compound & symmetry & system & method & workfunction [eV] \\
\hline
Fe$_4$AlSi$_3$ & P4/mmm & (112) surface plane, without spin polarization & r²SCAN & 4.86 \\
B2 ScRh & - & (110) surface plane & r²SCAN & 3.99 \\
YMoN2 & Pnma & (112) surface & r²SCAN & 3.84 \\
Ca$_2$Ir$_3$Al$_9$ & Cmcm & (310) surface plane & r²SCAN & 3.55 \\
V$_5$GaC$_2$ & Immm & (010) surface plane & r2SCAN+rVV10 & 3.74 \\
KBa4O5 & I4/m & (310) surface & r2SCAN+rVV10 & 3.56 \\
Fe$_5$Ga$_2$Si & P4/mmm & (111) surface plane & r²SCAN & 4.33 \\
Y$_5$BS$_4$ & I4/m & (310) surface plane & r²SCAN & 2.58 \\
RhIrIn$_2$ & Fm$\bar{3}$m & (110) surface plane & r²SCAN & 4.76 \\
Hf$_4$O & Cmce & (110) surface plane & r²SCAN & 3.75 \\
LiTiGa$_6$ & P4/mmm & (211) surface plane & r²SCAN & 4.12 \\
MnPd$_6$Zn$_5$ & Cmmm & (001) surface plane & r²SCAN & 4.05 \\
Y$_3$Rh$_3$Ga$_8$ & Immm & (123) surface plane & r²SCAN & 4.16 \\
Ac$_3$SnSe$_2$ & C2/c & (10$\bar{1}$) surface plane & r2SCAN+rVV10 & 2.86 \\
Hf2Pd & I4/mcm & (211) surface & r²SCAN & 4.12 \\
Zr5O2N & C2/c & (310) surface & r²SCAN & 2.94 \\
Y$_5$HfIr$_6$ & Cmmm & (010) surface plane & r²SCAN & 3.53 \\
Sc$_8$RuAg$_2$ & C2/m & (601) surface plane & r²SCAN & 3.34 \\
LaPd$_5$ & P6/mmm & (10$\bar{1}$3) surface plane & r²SCAN & 4.20 \\
PdIn$_2$ & Fm$\bar{3}$m & (211) surface plane & r²SCAN & 4.02 \\
Mn$_4$Al$_{11}$ & P$\bar{1}$ & (01$\bar{1}$) surface plane & r²SCAN & 4.36 \\
LaPdCd$_2$ & Cmcm & (170) surface plane & r2SCAN+rVV10 & 3.31 \\
Ta$_3$Sn & Pm$\bar{3}$n & (100) surface plane & r²SCAN & 4.03 \\
Sm$_3$Ga$_2$Sn$_3$ & Cmcm & (111) surface plane & r²SCAN & 4.09 \\
Y$_3$InTe$_2$ & Immm & (103) surface plane & r2SCAN+rVV10 & 3.55 \\
Ga$_3$S & R$\bar{3}$m & (01$\bar{1}$2) surface plane & r2SCAN+rVV10 & 4.04 \\
Fe3Pd4 & C2/m & (112) surface & r²SCAN & 4.71 \\
Gd3Pd4 & R-3 & (11-20) surface & r²SCAN & 3.76 \\
Sr$_2$Ho$_3$Se$_6$ & C2/m & (10$\bar{1}$) surface plane & r2SCAN+rVV10 & 2.66 \\
Sc$_5$AsTe$_5$ & C2/m & (101) surface plane & r2SCAN+rVV10 & 3.87 \\
NbRhSi & Pnma & (012) surface plane & r²SCAN & 4.34 \\
SrNiAs$_2$ & Cmcm & (131) surface plane, without spin polarization & r2SCAN+rVV10 & 3.75 \\